First-principles data

When an I atom (bonded to Si, and to Hf of the surface; accepting an H bond from O) of intact adsorbed SiI4 on a-HfO2 functionalized with OH at 6.7 groups/nm² (adsorbed at an areal density of 0.84/nm²) is calculated with PBEsol ΔSCF on r²SCAN+rVV10 geometries (remark: not checked against measurements; one small patch, and a learned potential made the glass; at best metastable, as a reacted form is lower), the I 3d5/2 BE shift (reference: I attached to Si in SiI4 vapor) is -3.12 eV.
When an I atom (bonded to Si, and to Ni of the surface) of intact adsorbed SiI4 on bare NiSi(010), in the setting Pnma, whose b is the shortest axis (coverage 0.89 per nm²) is calculated with RPBE ΔSCF on r²SCAN+rVV10 geometries (remark: not checked against measurements; the thin slab distorts; the surface is metastable, as it has a lower form; partly dissociated, with a bond stretched by over 18%; at best metastable, as a reacted form is lower), the BE(I 3d5/2) + Φ(adsorbate-free surface) − BE(I 3d5/2, I bonded to Si in SiI4 gas) is -2.24 eV.
When an I atom (bonded to Si, and to Co of the surface) of intact adsorbed SiI4 on bare CoSi2(111), ending in a Si-Co-Si trilayer (coverage 0.91 per nm²) is calculated with PBEsol ΔSCF on r²SCAN+rVV10 geometries (remark: not checked against measurements; at best metastable, as a reacted form is lower), the BE(I 3d5/2) + Φ(adsorbate-free surface) − BE(I 3d5/2, I bonded to Si in SiI4 gas) is -1.22 eV.
When an I atom (in I3Ti; bonded to Ti, and to Rh of the surface) of reacted TiI4 (split into I3Ti (on Rh) and I (on Rh)) on bare Rh(111) (coverage 1.01 per nm²) is calculated with r²SCAN ΔSCF on r²SCAN+rVV10 geometries (remark: not checked against measurements; other products may be lower), the core-level I 3d5/2 binding-energy shift (relative to I bonded to Ti in gaseous titanium tetraiodide, after adding the adsorbate-free surface's work function) is -1.52 eV, the initial-state part of the I 3d5/2 shift (relative to I bonded to Ti in gaseous titanium tetraiodide, after adding the adsorbate-free surface's work function) is 0.59 eV and the final-state (screening) part of the I 3d5/2 shift (relative to I bonded to Ti in gaseous titanium tetraiodide, after adding the adsorbate-free surface's work function) is -2.11 eV.
When an I atom (bonded to In; one of 3 alike) of gaseous indium triiodide (InI3) (isolated gas-phase molecule) is calculated with all-electron r²SCAN ΔSCF on r²SCAN+rVV10 geometries (remark: its lab check passed, but lacked some of these elements), the I 3d5/2 BE shift (reference: I attached to H in HI vapor) is -1.15 eV.
When an I atom (bonded to Si, and to Zr of the surface) of intact adsorbed SiH2I2 on bare monoclinic ZrO2(-111) (coverage 0.75 per nm²) is calculated with PBEsol ΔSCF on r²SCAN+rVV10 geometries (remark: not checked against measurements; partly dissociated, with a bond stretched by over 18%; at best metastable, as a reacted form is lower), the I 3d5/2 BE shift (reference: I attached to Si in SiH2I2 vapor) is -1.60 eV.
When an I atom (bonded to Si) of intact adsorbed SiH2I2 on pristine AlN(10-10) (adsorbed at an areal density of 1.08/nm²) is calculated with PBEsol ΔSCF on r²SCAN+rVV10 geometries (remark: not checked against measurements; at best metastable, as a reacted form is lower), the I 3d5/2 BE shift (reference: I attached to Si in SiH2I2 vapor) is -1.44 eV.